## wurtzite GaN in P63mc, In on Ga's site next to Zn on Ga's site, charge 0, spin 1/2, about Cs symmetry, nucleus: N with 3 Ga at 1.94 to 1.95 Å and 1 Zn at 2.13 Å, with the most spin
HSE06 hybrid DFT results
principal ¹⁴N hyperfine value (smallest in size): -2.92 MHz
principal ¹⁴N hyperfine value (middle in size): -2.93 MHz
principal ¹⁴N hyperfine value (largest in size): 64.4 MHz
core-polarization part of the isotropic ¹⁴N hyperfine coupling: -23.0 MHz